Pca2₁ HfO2, single-domain (001) epitaxial film at -2% in-plane biaxial strain, 1 ∥ long axis, 3 ∥ polarization defined relative to the fluorite phase; LDA (remark: not checked against measurements); piezoelectric constant d33,f of a clamped film (along its normal) -2.09 pm/V
heavily doped InGaZnO4 (R3m) in which 3.1×10²¹ aluminum atoms per cm³ replace 25% of the zinc atoms, layered Ga/Zn ordering, periodically repeated neutral impurities, r2SCAN lattice of the pure host crystal, spin-orbit coupling not included; r²SCAN (remark: not checked against measurements); Fermi level above the conduction band edge 1.957 eV
C in Fd-3m, point defect Hg_C, energetically preferred configuration in each charge state; DD-r2SCAN (remark: the spin is unsure); relaxation volume (charge 0) 16.8 Å³; slope of the formation energy with tensile biaxial strain in the (001) plane (charge 0, minimum over orientations) -939 meV/%; slope of the formation energy with tensile biaxial strain in the (001) plane (charge 0, maximum over orientations) -846 meV/%; slope of the formation energy with tensile strain under uniaxial stress along [110] (charge 0, minimum over orientations) -547 meV/%; slope of the formation energy with tensile strain under uniaxial stress along [110] (charge 0, maximum over orientations) -383 meV/%
polar o-phase HfO2 with Ce replacing 6.25% of the cations plane by plane, in adjacent cation planes normal to its b axis, homogeneous switching, Pca2_1 → Pbcm → Pca2_1 with O crossing the cation planes, stress-free Hf30Ce2O64 cell; LDA (remark: the same calculation in r2SCAN+rVV10 missed its lab check; real films switch at far lower fields); intrinsic coercive field from the path's steepest slope (forward) 17.5 MV/cm; intrinsic coercive field from the path's steepest slope (backward) 17.5 MV/cm
a-MoO3 surface (4.1 OH nm⁻²) representing the native oxide of molybdenum, reaction O-[C6H11]* + MoCl5 → O-MoCl4* + [C6H11]Cl at a full inhibitor layer of 3-hexyne (bound by hexyne + H* → C6H11*; 2.7 per nm²), A = 1.46 nm² per cell; rev-vdW-DF2//r2SCAN+rVV10 (remark: not checked against measurements; a structure isn't fully relaxed; from a constrained structure, not a true saddle; one patch of a glass that a learned potential made); transition-state energy (relative to the separated reactants) 2.23 eV; activation barrier (from the adsorbed state) 2.86 eV
amorphous InGaZnO4, O atom (bonded to 1 In, 1 Ga and 1 Zn; 2.87 Å from the defect) at an O vacancy (charge +2; the missing O was bonded to 3 In and 1 Ga; nearest metals In at 2.2 Å, Ga at 2.4 Å, In at 2.4 Å, In at 2.6 Å and Ga at 3.4 Å); r²SCAN (remark: such values missed their lab check; a learned potential made the glass); quadrupole coupling C_Q of ¹⁷O 5.54 MHz; field-gradient asymmetry η 0.28
aqueous cleavage of the Si-N bond of Si(NHSiH3)3-NH2 (a cluster model of silicon nitride) by water (helped by acetic acid), 3 additional explicit water molecules, 1 M etchant, associative mechanism; ωB97M-V/SMD//B3LYP-D4 (remark: this method missed its lab check; in ωB97M-V/SMD it lies below a neighboring minimum, so is no barrier from that side); Gibbs energy of the second transition state relative to the separated reactants (H transfer, 25 °C) 12.5 kJ/mol; Gibbs energy of the third transition state relative to the separated reactants (Si-N breaks, 25 °C) 10.8 kJ/mol
α-cristobalite SiO2(101) slab terminated with chlorine at 4.9 atoms/nm², inhibitor layer of aniline (bound by aniline + Cl* → C6H6N* + HCl), A = 1.63 nm² per cell; HSE06-D3(BJ)//r2SCAN+rVV10 (remark: r2SCAN+rVV10 missed its lab check on layers' densities and losses; this layer may not form); saturation coverage (until sites run out or further molecules gain over 0.5 eV less than the first) 4.9 molecules per nm²
gas-phase dissociative electron attachment e⁻ + NHtBu → tBu⁻ + NH, parent molecule: tert-butylaminyl radical; ωB97M-V//ωB97X-D3(BJ) (remark: not checked against measurements); thermochemical threshold energy at 0 K 3.43 eV
the aqueous cleavage of the Si-Si bond of Si(SiH3)F2-SiH3 (a cluster model of silicon) by HF, 1 further explicit water, etchant at 1 mol/L, direct path with no adduct; DLPNO-CCSD(T)/CBS//B3LYP-D4 plus ωB97M-V/SMD solvation (remark: this method missed its lab check); Gibbs energy of the reactant complex relative to the separated reactants (25 °C) 26.4 kJ/mol; Gibbs energy of the transition state relative to the separated reactants (Si-F forms, Si-Si breaks and 2 H transfers, 25 °C) 129.5 kJ/mol; Gibbs energy of the product complex relative to the separated reactants (25 °C) -101.4 kJ/mol
N1 Ti1 in Fm-3m, Ga replacing Ti at the metal-centered coherent twin boundary (cations on the twin plane), (111),; r²SCAN; Bader charge of Ga (on the site nearest the fault plane) 1.59 e; distance from Ga to its nearest atom (on the site nearest the fault plane) 2.157 Å; Bader charge of Ga (far from the fault) 1.76 e; distance from Ga to its nearest atom (far from the fault) 2.083 Å; relaxation volume (far from the fault) 0.4 Å³
Rh(111) + adatom, reaction RhCl2(PMe3)* → RhCl2(PMe3)(g) at the added Rh atom (originally bonded to 3 Rh), surface area of 1.55 nm² per cell; rev-vdW-DF2//r2SCAN+rVV10 (remark: not checked against measurements; a state may be metastable; its electronic state is in doubt; r2SCAN+rVV10's magnetism here may be an artefact); desorption energy of the etch product 3.68 eV
gas-phase reaction Zn(nPr)Cl → ZnHCl + propene; transition-state theory on r2SCAN-D4//PBE0-D3(BJ) (remark: not checked against measurements); log10 of the high-pressure rate constant in s⁻¹ (200 °C) -8.5; log10 of the high-pressure rate constant in s⁻¹ (300 °C) -4.7; log10 of the high-pressure rate constant in s⁻¹ (400 °C) -2.1
gas-phase oxidative addition Ru(cymene) + H2O → RuH(cymene)(OH), cymene: p-cymene; ωB97M-V//ωB97X-D3(BJ) (ωB97X-V for some structures) (remark: this method missed its lab check on transition metals' reaction enthalpies); reaction enthalpy at 298 K -158.1 kJ/mol; Gibbs energy of reaction at 100 °C and 1 bar -94.1 kJ/mol; Gibbs energy of reaction at 200 °C and 1 bar -76.5 kJ/mol; Gibbs energy of reaction at 300 °C and 1 bar -59.0 kJ/mol; Gibbs energy of reaction at 400 °C and 1 bar -41.6 kJ/mol
bare W(110) surface, C atom (bonded to H, N and C, and to W of the surface; one of 2 alike) of intact adsorbed 1,3-dimethylimidazol-2-ylidene, surface coverage 0.88 nm⁻²; r2SCAN on r2SCAN+rVV10 geometries; Bader charge of C (ground state) 0.03 e; Bader charge of C (with the core hole, counting its charge) -0.88 e; adsorbate's gain of Bader electrons with the core hole (which overstates the charge transfer) 0.82
hydroxylated rutile SnO2(110), with 4.7 terminal OH and 4.7 bridging OH per nm², band of the O-H stretch of hydrogen-bonded OH bonded to two Sn (6 modes per cell), in-plane cell area of 1.3 nm²; GGA-PBEsol; mean length of the stretching bonds 1.045 Å
gaseous PdS, name: palladium monosulfide; PBE0-D3(BJ)//ωB97X-D3(BJ) (remark: the singlet is spin-contaminated, so the true gap is probably about twice this); electronic energy of the singlet relative to the triplet 0.39 eV
bare Co(0001), C atom (bonded to 3 H and C; one of 2 alike) of intact adsorbed iPrOH, coverage 1.19 per nm²; PBEsol ΔSCF on r2SCAN+rVV10 geometries (remark: the hole is probably overscreened in this small cell); core-level C 1s binding energy (from the Fermi level, calibrated to one measured line) 284.73 eV
antiparallel bilayer of MoSe2 with its upper layer shifted 5/12 of the cell's long diagonal from AbA AcA stacking, sites lettered from the bottom, anions in capitals, AbA BaB is at 1/3; r2SCAN+rVV10 (remark: not checked against measurements); energy relative to AbA BaB stacking 10.45 meV per unit cell; interlayer spacing between the facing atomic planes 3.317 Å
InCl3 + AlH(CH3)2 → InHCl2 + Al(CH3)2Cl (gas-phase ligand exchange); ωB97X-D3(BJ); In-Cl distance (reacting bond in the first reactant) 2.28 Å; In-Cl Mayer bond order (reacting bond in the first reactant) 1.06; Hirshfeld charge on the In in the first reactant 0.67 e; Al-H distance (reacting bond in the second reactant) 1.59 Å; Al-H Mayer bond order (reacting bond in the second reactant) 0.94; Hirshfeld charge on the Al in the second reactant 0.55 e
the aqueous cleavage of the Si-N bond of Si(OH)2F-NHSiH3 (a cluster model of silicon nitride) by OH⁻, 3 further explicit waters, etchant at 1 mol/L, associative path; B3LYP-D4/C-PCM (remark: this method missed its lab check; ωB97M-V's Si-N barriers are far below those from measured etch rates); Gibbs energy rise at 25 °C (between the two points that set ωB97M-V's barrier) 61.7 kJ/mol
NiAl in Pm-3m, Pd migration by the vacancy mechanism, on Ni's site, paired with a vacancy of Ni; r²SCAN (remark: not checked against measurements); solute-vacancy binding energy (positive if they attract) 0.04 eV
bare Cu(111), (cyclopentadienyl)tris(dimethylamido)hafnium adsorbed on a full inhibitor layer of 2,2,6,6-tetramethyl-3,5-heptanedione (enol) (bound by Hthd → C11H19O2* + ½ H2; 1.3 per nm²), less one molecule per cell,, 1.48 nm² cell, gas at 10 Pa; transition-state theory on optB88-vdW//r2SCAN+rVV10 (remark: not checked against measurements; with estimated vibrations); log10 of the equilibrium fractional coverage by the intact molecule, ignoring reactions (250 °C) -1.0
antifluorite Rh2As, after r2SCAN structural relaxation; r2SCAN + SOC; ballistic conductance per area (across the (001) plane) 0.747 ×10¹⁵ S/m²; ballistic conductance per area (across the (110) plane) 0.708 ×10¹⁵ S/m²; ballistic conductance per area (across the (111) plane) 0.722 ×10¹⁵ S/m²
a-Al2O3/a-InGaZn4O7 interface with a nearby oxygen vacancy, site in the amorphous Al2O3 film, 5.1 Å off interface 2, CN = 3 (Al); HISS (remark: one site in one model; one charge is only metastable; a lower structure may be missing; the same calculation in HSE06 missed its lab check); transition level above valence band of amorphous InGaZn4O7 (+2/+1) 5.21 eV; transition level above valence band of amorphous InGaZn4O7 (+2/0) 4.67 eV
Ge in Fd-3m, interstitial O at the 30° Shockley partial, Burgers vector 1/6⟨112⟩, line along ⟨110⟩, glide plane (111), core structure: glide set, with its core atoms paired along the line, one defect per 16.1 Å of line; r²SCAN (remark: this method missed its lab check in Si); binding energy to the dislocation (positive if they attract, charge 0) 0.81 eV
an isolated pair of neutral P and Ca atoms, lowest electronic state found, relative to the separate atoms; scalar-relativistic r2SCAN (remark: not checked against measurements); interaction energy (1 Å apart) 80.36 eV; interaction energy (1.1 Å apart) 51.09 eV; interaction energy (1.2 Å apart) 32.76 eV; interaction energy (1.3 Å apart) 21.37 eV; interaction energy (1.4 Å apart) 14.21 eV; interaction energy (1.5 Å apart) 9.450 eV
the reaction Mo(Cp)* → Mo(cyclo[CCHCHCHCH])* + H* on Si-terminated tetragonal MoSi2(112); optB88-vdW//rev-vdW-DF2 (remark: this method puts whole depositions too far uphill); reaction energy (each species adsorbed separately) 0.12 eV
4H-SiC in P63mc, Sc on Si's site next to interstitial H, 4H polytype, charge -2, Cs symmetry, local vibrational mode: the 2nd highest of 3; r²SCAN; harmonic wavenumber 1333 cm-1; harmonic wavenumber (96-site cell, one k-point) 1332 cm-1; harmonic wavenumber (D in place of the defect's H) 1004 cm-1
pristine Pt(111), one impact of a neutral 6.8 eV Xe atom, projectile launched 30° from the normal, aimed to miss one top-layer platinum atom by 1.27 Å and another by 1.59 Å, 0 K substrate, taken when the projectile feels the strongest force; r²SCAN (remark: not checked against measurements; one trajectory, not a mean); potential energy (relative to the slab at rest and the projectile far away) 3.49 eV
bare Mo(110), C atom (in C2H5N; bonded to 2 H and N, and to 3 Mo of the surface) of the adsorbed product of the step NMe2* → MeN=CH2* + H* (earlier: NMe2 is adsorbed alone), coverage 0.89 per nm²; r2SCAN ΔSCF on r2SCAN+rVV10 geometries (remark: its lab check passed, but had no case like this; the product may have lower forms); core-level C 1s binding energy (from the Fermi level, calibrated to one measured line) 284.90 eV
the gas-phase dissociative ionization e⁻ + CClI2 → CClI + I⁺ + 2 e⁻; PBE0-D3(BJ)//ωB97X-D3(BJ) (remark: not checked against measurements); thermochemical threshold energy at 0 K 12.36 eV